Calculated properties

At the optB88-vdW on rev-vdW-DF2 geometries level, an ordered monolayer of the amine C6H7N (R-NH2 → RNH2*, R = phenyl) on bare rutile GeO2(110) (4.2 molecules per nm², 3 per cell) (remark: not checked against measurements; sensitive to the slab's thickness; not every molecule is bonded to the surface) shows a ΔE_rxn per molecule (vs uncoated surface + gas, negative if favourable) of -1.69 eV.